Simulation summary

K2Au4CdS4 (potassium gold cadmium sulfide) (space group Ibam) was studied in GGA-PBE, where its harmonic mean of the directional hole effective masses equals 1.377 m0.
Within MACE-MPA-0+D3(BJ) (machine-learned potential), SiSSe (space group P3m1) is found to have a volume of 19.5 Å^3/atom.
Within PET-MAD-S 1.6 (machine-learned potential), ZrHfSi2 (zirconium hafnium silicide) (space group P21/m) is found to have a shear modulus (VRH average) of 90.34 GPa and a polycrystalline Young's modulus (Hill) of 221.5 GPa.
Within PET-OMat-S (machine-learned potential), InGaAlP3 (indium gallium aluminum phosphide) (space group P3m1) (ε_biax = +2% in the (10-10) plane) is found to have an E_strain of 7.977 meV/atom and an average in-plane stress (σ_xx + σ_yy)/2 (tensile > 0) of 2.764 GPa.
SnBi5 intermetallic (space group P-62m) was studied in GGA-PBE, where its E_f equals 0.11 eV atom⁻¹.
RuCoSi4 (space group R-3m) (at 20 GPa) was studied in r2SCAN meta-GGA, where its change in cell volume equals -8.329 %.
Within GGA-PBE, Pb8SeTe7 (space group C2/m) (uniaxially strained by -1.6% along [010]) is found to have a harmonic mean of the directional hole effective masses of 0.129 m0, an E_strain of 1.313 meV/atom and an applied uniaxial stress (σ > 0 for tension) of -0.746 GPa.
Within PET-OMat-S (machine-learned potential), WMoO6 (space group Cmmm) is found to have a bulk modulus B_0 of 161 GPa.